Al3 As2 In1 N2 (Cmm2, No. 35) by PET-OMAD-S (machine-learned potential) (remark: doubtful: it relaxed to a cell whose proportions differ from the given one's by over 8%) -> bulk modulus 101 GPa
CaLaNi4As4 (P4/mmm) by PBEsol -> bulk modulus 109 GPa
C4 Nb1 Ta4 (I4/m, No. 87) by MACE-MPA-0 (machine-learned potential) -> bulk modulus 296 GPa
PdBr2 (Pa-3) by LDA -> bulk modulus 88 GPa
Cl1 I1 P1 Sb1 Sr4 (P1̄, No. 2), P1̄ atomic arrangement by SevenNet-l3i5+D3(BJ) (machine-learned potential) -> bulk modulus 29 GPa
Hg2 S1 Se4 Zn3 (R3m, No. 160) by Stillinger-Weber (force field) -> bulk modulus 64 GPa
Cr1 Ir10 V1 (Imm2, No. 44) by PET-OMat-S (machine-learned potential) -> bulk modulus 328 GPa
Ag1 Cl6 Na1 Ru1 (P312, No. 149) by MACE-MPA-0 (machine-learned potential) -> bulk modulus 14 GPa
F4 Rb1 Sb1 (C2, No. 5) by r2SCAN -> bulk modulus 20 GPa
Bi2 Na1 O6 Sc1 (R3, No. 146) by SevenNet-0 (machine-learned potential) -> bulk modulus 85 GPa
BaAgCuSb2 (P4/nmm) by PBEsol -> bulk modulus 66 GPa
As1 B2 P1 (I4̄2d, No. 122) by PET-MAD-S 1.6 (machine-learned potential) -> bulk modulus 149 GPa
As2 Mg1 Sn2 (R3̄m, No. 166) by AM05 -> bulk modulus 52 GPa
O6 Pt2 Sn1 (C2/m, No. 12) by SevenNet-l3i5+D3(BJ) (machine-learned potential) -> bulk modulus 67 GPa
MgAg3 (Pmmn) by PET-MAD-S 1.6 (machine-learned potential) -> bulk modulus 74 GPa
Al4 Co2 Cu1 (I4/mmm, No. 139) by PET-OMat-S (machine-learned potential) -> bulk modulus 106 GPa